{"formula": "W", "sg": "Pm-3n", "case": "Os migration by the vacancy mechanism, on W's site, paired with a vacancy of W", "xc": "PBEsol on r2SCAN geometries", "remark": "not checked against measurements", "migration barrier in all three dimensions [eV]": 3.46, "energy of the highest solute–vacancy exchange transition state above the lowest-energy solute–vacancy pair [eV]": 3.46, "vacancy–solute binding energy, positive for attraction [eV]": 0.19}